When a neutral native antimony interstitial (Sb_i) in cesium potassium antimonide (CsKSb3) (Fmmm, orthorhombic) (30-atom host supercell, chemical potentials taken from the elemental phases) is calculated with SCAN (remark: doubtful: it includes the strain energy of another functional's geometry), the E_form is 0.82 eV.